1. Al1 N3 Sc1 Y1 in P3m1: DFT-LDA lowest zone-centre optic mode frequency (negative when imaginary) 150.5 cm-1
2. cristobalite-type BPO4 in I-4, (001) biaxial strain, ε_∥ = +2.25%, ε_⊥ = 0: MACE-MPA-0+D3(BJ) (machine-learned potential) lowest zone-centre optic mode frequency (negative when imaginary) 207.4 cm-1
3. Li1 Mg1 in P-6m2, +1.5% biaxial strain parallel to (10-10): MEAM (force field) (remark: doubtful) lowest zone-centre optic mode frequency (negative when imaginary) 50.07 cm-1
4. CdHgS2 in P3m1: GGA-PBE lowest zone-centre optic mode frequency (negative when imaginary) 31.99 cm-1
5. 2H-WSe2 in P63/mmc, -3.6% uniaxial strain along [0001]: MACE-MPA-0+D3(BJ) (machine-learned potential) lowest zone-centre optic mode frequency (negative when imaginary) 19.89 cm-1
6. Zn5S3Se2 in R3m, at 1 GPa: GGA-PBEsol lowest zone-centre optic mode frequency (negative when imaginary) 39.55 cm-1, average electronic part of the relative permittivity 6.553
7. ordered Ba0.5Sr0.5TiO3 in Amm2: GGA-PBEsol (remark: doubtful) lowest zone-centre optic mode frequency (negative when imaginary) -42.45 cm-1
8. Ge3 Si2 Sn1 in I-4m2, +1% biaxial strain parallel to (001): DFT-LDA lowest zone-centre optic mode frequency (negative when imaginary) 67.36 cm-1